Calculated properties

CdB2SiO6 in R-3 | DD-PBE0 | theoretical lowest direct bandgap: 7.760 eV
half-Heusler HfPdSn in F-43m, +2.4% biaxial strain in the (111) plane | PET-OMat-S (machine-learned potential) | strain energy: 16.28 meV atom⁻¹ | avg. in-plane stress (+ = tension): 4.898 GPa
ordered K₂S₀.₅Se₀.₅ in R3̄m | RS-DDH | theoretical energy gap: 4.23 eV
Sr₂SI₂ in R3̄m | optB86b-vdW | average volume per atom: 36.5 Å³ per atom
Mg3Y in Pm-3m | WC | electronic density of states near the Fermi level (within about 0.2 eV): 0.903 states/eV per atom | average electron speed at the Fermi level: 4.443 10⁵ m/s
Zn2PCl2 in C2/m | r²SCAN | Zn-site bond length averaged over the 2 nearest neighbours: 2.305 Å
Mg2CdZnTe4 in Pmm2 | r²SCAN0 | average volume per atom: 32.4 Å³ per atom
Zn₂PtRhTi₂ in P6̄m2 | r²SCAN | average volume per atom: 14.6 Å³ per atom
In2AlAsSb2 in I-4m2 | MACE-MPA-0 (machine-learned potential) | average volume per atom: 31.8 Å³ per atom
SnMg₃SrN₄ in Cm, +1.5% isotropic strain within the (001) plane | r²SCAN | strain energy: 3.173 meV atom⁻¹ | avg. in-plane stress (+ = tension): 2.312 GPa
AgRhMg₆ in I4/mmm | HSE | theoretical energy gap: 0.00 eV
InZnNb₄Hf₄ in Cmmm | r²SCAN | ΔE_f: -0.12 eV/atom
Ge3C in R3m | GGA-PBEsol (remark: without LO-TO splitting) | ω_max(Γ): 617 cm⁻¹
CuPtPd₂ in P4/mmm | PBEsol+SOC | theoretical energy gap: 0.00 eV
GaZn₂Ti₃ in P4/mmm, +0.75% isotropic strain within the (001) plane | HISS | electronic density of states near the Fermi level (within about 0.2 eV): 0.606 states/eV per atom | strain energy: 1.230 meV atom⁻¹ | avg. in-plane stress (+ = tension): 1.307 GPa
Cu₂BeGeSeS₃ in Cm | PET-OMAD-S (machine-learned potential) | transverse wave speed c_T in a polycrystalline solid: 2.886 km/s | Debye temperature (elastic): 369.4 K